r²SCAN+D3(BJ) gives Zr(Hf) (6-fold site) in trigonal Hf2S2SeTe [P3m1, No. 156] (1 in 8) a DOS within ~0.4 eV of EF of 0.170 states/eV per atom.
r²SCAN gives orthorhombic AlCu2Ti3 [Pmmn, No. 59] a DOS within ~0.4 eV of EF of 0.534 states/eV per atom.
GGA-PBE predicts that Y(Sr) in tetragonal Al4Sr [I4/mmm, No. 139] (1 in 5) has a DOS within ~0.4 eV of EF of 0.343 states/eV per atom.
GGA-PBE gives orthorhombic Al8Cu2PtIr [C222, No. 21] a DOS within ~0.4 eV of EF of 0.396 states/eV per atom.
r²SCAN predicts that Ge(Si) (5-fold site) in orthorhombic Ir2CeSi2 [Cmme, No. 67] (1 in 12) has a DOS within ~0.4 eV of EF of 0.779 states/eV per atom, a spin polarization near the Fermi level of 34.10 % and a largest on-site spin moment of 0.555 μ_B.
BLYP predicts that orthorhombic Ni3CoSi8 [Pmmm, No. 47] (remark: doubtful) has a DOS within ~0.4 eV of EF of 0.192 states/eV per atom.
r²SCAN+SOC predicts that V(Ru)× (site 1 of 3) in hexagonal PtRu5 [P-6m2, No. 187] (under +1.5% of biaxial strain in the (0001) plane, 24-atom cell) has a DOS within ~0.4 eV of EF of 1.032 states/eV per atom.
GGA-PBE gives tetragonal ordered Sn0.25Ge0.75 [P-4m2, No. 115] a DOS within ~0.4 eV of EF of 0.086 states/eV per atom, a modulus of rigidity (Hill average) of 33.93 GPa, a Hill-averaged Young's modulus of 83.29 GPa, a mixing enthalpy (reference states: Ge and Sn, both in space group Fd-3m) of 41.55 meV/atom, a Poisson's ratio νH in the Hill approximation of 0.227 and a polycrystalline longitudinal sound velocity of 4.304 km/s.